DFT results

C₉H₁₁Cl₂NO₂ (C2/m) | r²SCAN+rVV10 | formation enthalpy -0.28 eV per atom
AgO₄PtRh (Imma) | DFT-r2SCAN | Ag-site V_zz -1.63 ×10²¹ V/m² | asymmetry parameter η of the Ag EFG tensor 0.71 | Rh-site V_zz 3.80 ×10²¹ V/m² | asymmetry parameter η of the Rh EFG tensor 0.38